Computed values

α-cristobalite SiO2(101) slab bearing 4.9 single silanols (≡Si-OH) per square nanometer of surface, band of the bend of OH bonded to Si (the higher in wavenumber of 2 such; one mode per cell) at the reacting site after the step Hf-O-H* + SiCl4 → Hf-O-SiCl3* + HCl (earlier: HfCl4 binds at O-H and loses Cl as HCl, then H2O replaces the grafted group's Cl with OH, releasing HCl (three times)), simulation cell of 1.6 nm²
functional: DFT-PBEsol
remark: not checked against measurements; a dipole slope is far from the other methods'; the product may have lower forms; rough, from few k-points
infrared intensity (per cell, summed over both in-plane directions): 68 km/mol

otherwise H-terminated Si(001)-2×1, band of the umbrella of GeH3 bonded to Si (mixed with the umbrella of GeH3 bonded to Ge; one mode per cell) at the reacting site after the step Ge2H6(g) → GeH3* + GeH3* (at neighbouring atoms of two dimers in one row (bare Si and bare Ge)), simulation cell of 2.4 nm²
functional: DFT-PBEsol
remark: not checked against measurements; the product may have lower forms
infrared intensity (per cell, field normal to the surface): 140 km/mol